| crystal | symmetry | case | functional | remark | result |
|---|---|---|---|---|---|
| TaPt2 | I4/mmm | - | rev-vdW-DF2 | - | electronic DOS in a window of about ±0.2 eV centered on the Fermi energy 0.416 states/eV per atom; ⟨vF⟩ 5.121 10⁵ m/s |
| Cu2Al | No. 63 | (001) surface, 6.4-Å-thick slab | WC | - | electronic DOS in a window of about ±0.2 eV centered on the Fermi energy 0.386 states/eV per atom |
| TiAu3Zn2 | No. 123 | (110) surface, 8.6-Å-thick slab | r2SCAN+D3(BJ)-ATM | - | electronic DOS in a window of about ±0.2 eV centered on the Fermi energy 0.471 states/eV per atom; maximum local spin moment 1.234 Bohr magnetons |
| MnFe3Co | Cmmm | (100) surface, 7.9 Å film | DFT (PBEsol) | doubtful | electronic DOS in a window of about ±0.2 eV centered on the Fermi energy 1.013 states/eV per atom; spin polarization near EF -15.72 %; maximum local spin moment 2.785 Bohr magnetons |
| MgSnP | No. 129 | (100) surface, 17.5-Å-thick slab | HSE06 hybrid DFT | - | electronic DOS in a window of about ±0.2 eV centered on the Fermi energy 0.152 states/eV per atom |
| CrRh3 | - | slab cut parallel to the (100) plane, ~8 Å thick | MS1 | - | electronic DOS in a window of about ±0.2 eV centered on the Fermi energy 1.278 states/eV per atom; spin polarization near EF 29.57 %; maximum local spin moment 3.216 Bohr magnetons |
| LiUN2 | No. 141 | (001) surface, 5.5-Å-thick slab | DFT-LDA | - | electronic DOS in a window of about ±0.2 eV centered on the Fermi energy 1.511 states/eV per atom; spin polarization near EF 95.84 %; maximum local spin moment 0.798 Bohr magnetons |
| HfSi | - | slab cut parallel to the (001) plane, ~8 Å thick | DFT (PBEsol) | - | electronic DOS in a window of about ±0.2 eV centered on the Fermi energy 0.795 states/eV per atom |